First-principles data

DFT (r2SCAN) gives an In atom (bonded to 5 O; 2.55 Å from the defect) at an O vacancy holding two H (charge +2; as one H on metal and a hydroxyl; the missing O was bonded to 2 Ga and 1 Zn; nearest metals Ga at 1.8 Å, Zn at 2.0 Å, Ga at 2.7 Å, Zn at 3.1 Å and Zn at 3.6 Å) in amorphous InGaZnO4 of low density (5.24 g/cm³) (remark: not checked against measurements; a learned potential made the glass; without the cell's charged background, about 0.2 eV higher per unit of positive charge; with the core hole its sign may differ) an initial-state In 1s core-level shift (CLS) from the mean In binding energy in the defect-free film of 0.12 eV and an initial-state contribution to the In 1s binding energy shift, referenced to the same atom with no defect present of 0.59 eV.